First-principles data

HfRuPdGa (I-4m2, tetragonal), (1 0 0) surface plane, 6.3 Å thick / HSEsol / D(E) averaged from about 0.2 eV below to about 0.2 eV above E_F 0.509 states/eV per atom
Ir2Ni5Ga (Fmmm, orthorhombic), (1 1 0) surface plane, 10.4 Å thick / hybrid DFT (HSE06) / D(E) averaged from about 0.2 eV below to about 0.2 eV above E_F 0.725 states/eV per atom
Sc5Co4Pd (P4/mmm, tetragonal) / DFT (r2SCAN) / D(E) averaged from about 0.2 eV below to about 0.2 eV above E_F 0.579 states/eV per atom
Pt4Ni3Sn (I4/mmm, tetragonal), (1 0 0) surface plane, 9.7 Å thick / DFT (PBEsol) / D(E) averaged from about 0.2 eV below to about 0.2 eV above E_F 1.280 states/eV per atom / spin polarization around the Fermi energy -46.02 % / highest spin moment of any atom 0.713 μ_B
RhPt3 (R-3m, rhombohedral), (11-20) surface plane, 12.4 Å thick / DFT (PBEsol) / D(E) averaged from about 0.2 eV below to about 0.2 eV above E_F 1.815 states/eV per atom
TaFeB (P-62m, hexagonal), (10-10) surface plane, 5.1 Å thick / PBEsol+SOC / D(E) averaged from about 0.2 eV below to about 0.2 eV above E_F 0.791 states/eV per atom / highest spin moment of any atom 1.279 μ_B / largest magnitude of the atomic orbital moment μ_L 0.058 μ_B
Y2Zn2Al (P4/mbm), (100) surface, 13.8 Å film / HSE12 / D(E) averaged from about 0.2 eV below to about 0.2 eV above E_F 0.596 states/eV per atom
Pd5Cu2Sb (I4/mmm, tetragonal) / optPBE-vdW / D(E) averaged from about 0.2 eV below to about 0.2 eV above E_F 0.440 states/eV per atom
Pt8Sn (I4/mmm, tetragonal) / optB88-vdW / D(E) averaged from about 0.2 eV below to about 0.2 eV above E_F 0.999 states/eV per atom
Nb8Fe (Fmmm, orthorhombic) / hybrid DFT (HSE06) / D(E) averaged from about 0.2 eV below to about 0.2 eV above E_F 0.818 states/eV per atom
CrRh8 (I4/mmm), (100) surface, 8.0 Å film / r2SCAN+rVV10 / D(E) averaged from about 0.2 eV below to about 0.2 eV above E_F 1.157 states/eV per atom
Y2ScAg (P4/mmm), (110) surface, 9.9 Å film / DFT (PBEsol) / D(E) averaged from about 0.2 eV below to about 0.2 eV above E_F 1.438 states/eV per atom
FeNb2S6 (C2/m, monoclinic) / DFT (PBEsol) / D(E) averaged from about 0.2 eV below to about 0.2 eV above E_F 0.306 states/eV per atom / spin polarization around the Fermi energy -49.60 % / highest spin moment of any atom 2.385 μ_B
palladium (R-3m, rhombohedral) / WC / D(E) averaged from about 0.2 eV below to about 0.2 eV above E_F 2.297 states/eV per atom / mean Fermi velocity ⟨v_F⟩ 2.314 10⁵ m/s
RuRh3 (I4/mmm, tetragonal) / vdW-DF3-opt2 / D(E) averaged from about 0.2 eV below to about 0.2 eV above E_F 1.175 states/eV per atom
CaPdAuGa2 (P4/nmm, tetragonal), (1 0 0) surface plane, 6.3 Å thick / DFT (r2SCAN) (remark: doubtful) / D(E) averaged from about 0.2 eV below to about 0.2 eV above E_F 0.426 states/eV per atom